crystal & space group & functional & remark & volume [Å³ per atom] \\
\hline
tetragonal Li4O4W & I4/m & SevenNet-0+D3(BJ) (machine-learned potential) & doubtful: it relaxed to a cell whose proportions differ from the given one's by over 8% & 10.5 \\